{"formula": "La2CrVS6", "sg": "P21/c, No. 14", "xc": "DFT (r2SCAN)", "density of states effective mass for electrons [mₑ]": 2.0, "effective density of states for electrons at T = 300 K [per cm³]": 7.2e+19, "energy of the next same-spin conduction band above the lowest conduction band [eV]": 0.00, "separation between the spin-up and spin-down conduction band minima [eV]": 0.64, "hole effective mass m_p* [mₑ]": 2.4, "DOS effective mass m*_DOS (holes) [mₑ]": 2.0}
{"formula": "roterbärite (BiCuPdSe3)", "xc": "DFT (r2SCAN)", "density of states effective mass for electrons [mₑ]": 0.69, "effective density of states for electrons at T = 300 K [per cm³]": 1.4e+19, "gap to the next-higher conduction band [eV]": 0.49, "hole effective mass m_p* [mₑ]": 1.0, "DOS effective mass m*_DOS (holes) [mₑ]": 3.2, "300 K effective density of valence-band states N_V [per cm³]": 1.4e+20}
{"formula": "SrLaTiO4", "sg": "Aem2, No. 39", "xc": "r2SCAN+U", "density of states effective mass for electrons [mₑ]": 1.1, "effective density of states for electrons at T = 300 K [per cm³]": 2.8e+19, "energy of the next same-spin conduction band above the lowest conduction band [eV]": 0.31, "separation between the spin-up and spin-down conduction band minima [eV]": 0.12, "hole effective mass m_p* [mₑ]": 2.4, "DOS effective mass m*_DOS (holes) [mₑ]": 8.2}
{"formula": "Na2ErBiS4", "sg": "P2/m, No. 10", "xc": "DFT (r2SCAN)", "density of states effective mass for electrons [mₑ]": 0.79, "effective density of states for electrons at T = 300 K [per cm³]": 1.8e+19, "gap to the next-higher conduction band [eV]": 0.32, "hole effective mass m_p* [mₑ]": 0.73, "DOS effective mass m*_DOS (holes) [mₑ]": 1.1, "300 K effective density of valence-band states N_V [per cm³]": 2.9e+19}
{"formula": "Rb2Hg(HF2)F4", "sg": "C2/m, No. 12", "xc": "DFT (r2SCAN)", "density of states effective mass for electrons [mₑ]": 23, "effective density of states for electrons at T = 300 K [per cm³]": 2.8e+21, "energy of the next same-spin conduction band above the lowest conduction band [eV]": 3.43, "DOS effective mass m*_DOS (holes) [mₑ]": 25, "300 K effective density of valence-band states N_V [per cm³]": 3.1e+21, "splitting between the top valence band and the next same-spin band [eV]": 0.67}
{"formula": "KCrF6", "sg": "R-3, No. 148", "xc": "r2SCAN+U", "density of states effective mass for electrons [mₑ]": 13, "effective density of states for electrons at T = 300 K [per cm³]": 1.2e+21, "energy of the next same-spin conduction band above the lowest conduction band [eV]": 0.00, "separation between the spin-up and spin-down conduction band minima [eV]": 0.91, "hole effective mass m_p* [mₑ]": 15, "DOS effective mass m*_DOS (holes) [mₑ]": 11}
{"formula": "RbCuFe(PO4)2", "sg": "P21/c, No. 14", "xc": "r2SCAN+U", "density of states effective mass for electrons [mₑ]": 19, "effective density of states for electrons at T = 300 K [per cm³]": 2.1e+21, "energy of the next same-spin conduction band above the lowest conduction band [eV]": 0.00, "hole effective mass m_p* [mₑ]": 14, "DOS effective mass m*_DOS (holes) [mₑ]": 9.3, "300 K effective density of valence-band states N_V [per cm³]": 7.1e+20}
{"formula": "Cs3Y2PuTe6", "sg": "C2/m, No. 12", "xc": "r2SCAN+rVV10", "density of states effective mass for electrons [mₑ]": 11, "effective density of states for electrons at T = 300 K [per cm³]": 9.3e+20, "energy of the next same-spin conduction band above the lowest conduction band [eV]": 0.00, "separation between the spin-up and spin-down conduction band minima [eV]": 0.60, "hole effective mass m_p* [mₑ]": 0.58, "DOS effective mass m*_DOS (holes) [mₑ]": 0.49}
{"formula": "ZnH2Se2O8", "sg": "P21/c, No. 14", "xc": "DFT (r2SCAN)", "density of states effective mass for electrons [mₑ]": 0.55, "effective density of states for electrons at T = 300 K [per cm³]": 1e+19, "gap to the next-higher conduction band [eV]": 1.41, "hole effective mass m_p* [mₑ]": 6.2, "DOS effective mass m*_DOS (holes) [mₑ]": 7.9, "300 K effective density of valence-band states N_V [per cm³]": 5.5e+20}
{"formula": "Ni5V(PO4)6", "sg": "R3", "xc": "r2SCAN+U", "density of states effective mass for electrons [mₑ]": 6.3, "effective density of states for electrons at T = 300 K [per cm³]": 3.9e+20, "energy of the next same-spin conduction band above the lowest conduction band [eV]": 0.13, "DOS effective mass m*_DOS (holes) [mₑ]": 19, "300 K effective density of valence-band states N_V [per cm³]": 2.1e+21, "splitting between the top valence band and the next same-spin band [eV]": 0.00}
{"formula": "RbCuPtCl6", "sg": "P312, No. 149", "xc": "r2SCAN+rVV10", "density of states effective mass for electrons [mₑ]": 10, "effective density of states for electrons at T = 300 K [per cm³]": 8.1e+20, "gap to the next-higher conduction band [eV]": 0.06, "DOS effective mass m*_DOS (holes) [mₑ]": 43, "300 K effective density of valence-band states N_V [per cm³]": 7.1e+21, "splitting of the top two valence bands [eV]": 0.00}
{"formula": "BiMg2O2(AsO4)", "sg": "Cmcm, No. 63", "xc": "DFT (r2SCAN)", "density of states effective mass for electrons [mₑ]": 2.2, "effective density of states for electrons at T = 300 K [per cm³]": 8.4e+19, "gap to the next-higher conduction band [eV]": 0.93, "hole effective mass m_p* [mₑ]": 3.4, "DOS effective mass m*_DOS (holes) [mₑ]": 7.0, "300 K effective density of valence-band states N_V [per cm³]": 4.6e+20}